Computed values

formula	system	theory	remark	log10 k_fwd (k_fwd in s⁻¹, adsorbed reactant) at 250 °C
methylated amorphous SiO2 with 2.8 Si-CH3/nm² and 1.4 OH/nm² (model of SiOCH)	reaction [C2H2O2]H* + RuO4 → [C2H2O2]ORuO2(OH)* at a full inhibitor layer of acetic acid (bound by AcOH + OH* → C2H3O2* + H2O; 0.7 per nm²), 1.45 nm² supercell, gas pressure 10 Pa	transition-state theory on optB88-vdW//r²SCAN+rVV10	not checked against measurements; one patch of a glass that a learned potential made; the slab may have a lower form; with estimated vibrations	-1.7